Simulation summary

| Formula | Symmetry | System | Theory | Remark | Result |
|---|---|---|---|---|---|
| gaseous Ir(PMe3) | - | name: (trimethylphosphine)iridium | ωB97M-V//ωB97X-D3(BJ) | not checked against measurements; unsure, as CCSD(T) disagrees; a ground state's spin is unsure; more diffuse functions might bind the anion more; the ion is at best metastable | AEA -0.16 eV; anion vertical electron detachment energy (VEDE) -0.09 eV |
| SiH3OCH(CH2N(CH3)2)(CH3) adsorbed on Cu(111) | - | - | rev-vdW-DF2 | this method missed its lab check; some starts fell apart, so it may be short-lived | Ead (negative = bound) -0.60 eV; formation energy relative to CH₄(g), NH₃(g), H₂O(g), SiH₄(g) and H₂(g) 3.22 eV |
| gas-phase dissociative ionization e⁻ + WO(NMe2)2 → WO(NMe2)⁺ + NMe2 + 2 e⁻ | - | - | PBE0-D3(BJ)//ωB97X-D3(BJ) | not checked against measurements; a ground state's spin is unsure | thermochemical threshold at 0 K 11.24 eV |
| 4H-SiC | - | Hᵢ–Nᵢ center, 4H polytype, charge 0, Cs symmetry, local vibrational mode: the 7th highest of 8, in a phonon gap | r²SCAN | - | mode KE fraction on one nearby C 0.24; mode KE fraction on one C (1.09 Å from defect H) 0.21; fraction of the mode's kinetic energy localized on the defect's N atom 0.09; mode KE fraction on one Si (1.69 Å from defect N) 0.08; fraction of the mode's kinetic energy on a nearby Si atom (larger contribution of 2 such atoms) 0.05; normalised kinetic energy distribution (KED) weight of the Si atom contributing less to the mode out of 2 nearby 0.05 |
| amorphous Al2O3 with 7.2 OH per nm² | - | MoO2Cl2 adsorbed on a full inhibitor layer of hexanethiol (bound by HexSH + OH* → C6H13S* + H2O; 4.5 per nm²), less one molecule per cell,, 1.11 nm² cell | optB88-vdW//r2SCAN+rVV10 | not checked against measurements; includes a rearrangement of the surface; one patch of a glass that a learned potential made; the slab has a lower form | molecular adsorption energy, E(surface + molecule) − E(surface) − E(molecule) -0.65 eV |
| HfAl | Cmcm | off-stoichiometric, +0.2 at.% Hf | PBEsol + transition-state theory with r2SCAN vibrations | the same calculation in r2SCAN missed its lab check on diffusion in compounds; a lower path may exist | -d ln D/d(1/kBT) at 300 °C, D being the net-transport (not tracer) diffusivity of Al along b 3.50 eV; lg D of Al parallel to b at 100 °C, mass-transport diffusivity rather than tracer diffusivity, D in cm² s⁻¹ -50.4; lg D of Al parallel to b at 300 °C, mass-transport diffusivity rather than tracer diffusivity, D in cm² s⁻¹ -33.9; lg D of Al parallel to b at 400 °C, mass-transport diffusivity rather than tracer diffusivity, D in cm² s⁻¹ -29.4 |
| interstitial O in amorphous InGaZnO4 (cooled at 3 K/ps) | - | at a site where it rests at charge 0 as a peroxide ion, with O bonded to Ga at 1.92 Å, In at 2.22 Å, and O bonded to Ga at 1.94 Å, In at 2.14 Å | r²SCAN | a learned potential made the glass; not checked against measurements, and a related check on crystals missed; the RPA puts such levels lower in energy; one site in one model | (0/2-) transition level below the conduction band 0.48 eV |
| the reaction Al(C2H5)Br* → AlBr* + C2H5* on Al/Sc-terminated Al3Sc(111) | - | - | r2SCAN+rVV10//rev-vdW-DF2 | this method puts whole depositions too far uphill | reaction energy E_rxn, non-interacting separate adsorbates 0.18 eV |